Task: estimate the PET-OMat-S (machine-learned potential) result for monoclinic Sc2Pt7RhIn6 (Pm) (remark: doubtful: the cell and its end members may not have kept one structure).
Answer: enthalpy of mixing ΔH_mix from the R-3m end members ScRh4In3 and ScPt4In3 8.083 meV per atom